First-principles data

compound  case  functional  remark  distance between the attacked La and the leaving O [angstrom]  d(La–Cl) between the attacked atom and the Cl from the molecule [angstrom]  distance between the attacking molecule's chlorine and the transferring hydrogen [angstrom]  distance d(O–H) between the leaving and transferred atoms [angstrom]
vitreous La₂O₃  reaction La-O + HCl → La-Cl + H-O of one molecule with one La-O bond, at one 2.78 Å bond picked for a low transition state and for a low product, with the attacked La bonded to 7 O, and the leaving O to 4 La at angles of 83°, 103° and 163° to the bond, in the product  r²SCAN+rVV10  a learned potential made the glass; other bonds change too; the molecule falls apart with no barrier  3.44  3.21  2.14  0.97